compound & system & theory & remark & result \\
\hline
α-quartz SiO$_2$(0001) with 9.7 geminal silanols per nm², after replacing 3.5 OH per nm² by Cl & lateral cell area of 1.44 nm² & r2SCAN+rVV10 & - & slab VBM vs. vacuum -8.11 eV; E$_{LUMO}$ − E$_{vac}$ of the slab -1.98 eV \\
β-Si3N4(0001) with 6.0 NH2 and 6.0 NH per nm² & reaction N-H* + SiH2I2 → N-SiHI2* + H2 (first ligand exchange), 1.50 nm² cell & r2SCAN+rVV10 & - & vacuum-referenced highest occupied level of the unreacted slab -4.24 eV; E$_{LUMO}$ of the slab vs. vacuum (before the step) -0.54 eV; outward dipole moment of the cell at the transition state relative to the unreacted surface -0.81 e Å \\
Si(100)-(2×1), with one H on each dimer atom & etch step (*Si)2(*SiH)SiH + H2O2(g) → (*Si)2SiH(OH) + *SiH(OH) (H2O2 breaking the Si-Si dimer bond; biaxially strained by +2%), 1.23 nm² cell & r2SCAN+rVV10 & its k-points omit Γ, so the gap may be too wide & vacuum-aligned HOMO level of the starting slab -5.44 eV; energy of the lowest unoccupied state of the initial slab, referenced to vacuum -3.79 eV; highest occupied eigenvalue of the reacted slab, referenced to the vacuum level, with no gas-phase products present -5.31 eV; E$_{LUMO}$ of the reacted slab (E$_{vac}$ = 0, any gas product removed) -3.68 eV \\